1. BiZnF5 (C2/c): DFT (r2SCAN) m_e*[010] 0.67 m0, m_n* at 2° to the bc-plane normal 0.76 m0, electron effective mass in a direction tilted 2 degrees from the c axis 0.88 m0
2. Na2Mn(CO3)2 (R-3): r2SCAN+U electron effective mass in the ab plane 1.0 m0, electron effective mass along the c axis 1.3 m0
3. monoclinic LiAuCl4 (lithium tetrachloroaurate) (C2/c, No. 15): DFT (r2SCAN) m_e*[010] 2.3 m0, effective electron mass at 2° to the ab-plane normal 2.5 m0, electron effective mass in a direction tilted 2 degrees from the a axis 9.5 m0
4. orthorhombic ZrAgNa2F8 (Cmmm, No. 65): DFT (r2SCAN) electron mass parallel to the a-axis 34 m0
5. monoclinic AlLiSeS (Cc, No. 9): DFT (r2SCAN) electron mass parallel to the a-axis 0.39 m0, m_e*[010] 0.40 m0, effective electron mass along c* 0.50 m0
6. CsK3Au2H6 (P-3m1): DFT (r2SCAN) electron effective mass in the ab plane 0.77 m0, electron effective mass along the c axis 0.93 m0
7. monoclinic InMnTlI4 (P2_1/m, No. 11): r2SCAN+U+rVV10 conduction-band effective mass at 18° from [101] 0.50 m0, m_e*[010] 0.56 m0, conduction-band effective mass at 8° from [10−1] 0.70 m0
8. rhombohedral Fe4NiMgO8 (R3m, No. 160): r2SCAN+U electron effective mass in the ab plane 1.9 m0, electron effective mass along the c axis 10 m0
9. monoclinic NpYRb2Se4 (P2/m, No. 10): r2SCAN+rVV10 m_e*[010] 0.36 m0, electron effective mass in a direction tilted 7 degrees from the a axis 0.55 m0, effective electron mass at 7° to the ab-plane normal 0.74 m0
10. monoclinic PaO2HSe (P2_1/m, No. 11): DFT (r2SCAN) m_e*[010] 5.0 m0, electron effective mass in a direction tilted 2 degrees from the c axis 8.5 m0, m_n* at 2° to the bc-plane normal 31 m0
11. monoclinic Ca3P2F (C2/c, No. 15): DFT (r2SCAN) conduction-band effective mass at 16° from [101] 0.56 m0, conduction-band effective mass at 28° from [10−1] 1.9 m0
12. tetragonal CuNa3O3 (P4_2/mnm, No. 136): DFT (r2SCAN) electron effective mass in the ab plane 4.7 m0